[DFT (r2SCAN)] orthorhombic La3MnSi2 (Pnma, No. 62): manganese electric field gradient (V_zz) = 6.89 ×10²¹ V/m², Mn quadrupolar asymmetry parameter η_Q = 0.27, absolute value of the nuclear quadrupole coupling constant of manganese = 55.0 MHz, max. NQR freq. (Mn) = 16.3 MHz
[r2SCAN+U] orthorhombic K2Mn2(P2O7)F2 (Pbcn, No. 60): potassium electric field gradient (V_zz) = 2.17 ×10²¹ V/m², K quadrupolar asymmetry parameter η_Q = 0.86, absolute value of the nuclear quadrupole coupling constant of potassium = 3.17 MHz, max. NQR freq. (K) = 1.77 MHz, phosphorus electric field gradient (V_zz) = 6.25 ×10²¹ V/m², P quadrupolar asymmetry parameter η_Q = 0.17
[DFT (r2SCAN)] cubic Sc12Fe6Bi (Im-3, No. 204): scandium electric field gradient (V_zz) = -3.13 ×10²¹ V/m², Sc quadrupolar asymmetry parameter η_Q = 0.58, absolute value of the nuclear quadrupole coupling constant of scandium = 16.7 MHz, max. NQR freq. (Sc) = 3.44 MHz, iron electric field gradient (V_zz) = -4.23 ×10²¹ V/m², Fe quadrupolar asymmetry parameter η_Q = 0.15
[r2SCAN+rVV10] CaAu2SnS4 (I222): sulfur electric field gradient (V_zz) = -11.8 ×10²¹ V/m², S quadrupolar asymmetry parameter η_Q = 0.80, absolute value of the nuclear quadrupole coupling constant of sulfur = 19.9 MHz, max. NQR freq. (S) = 10.9 MHz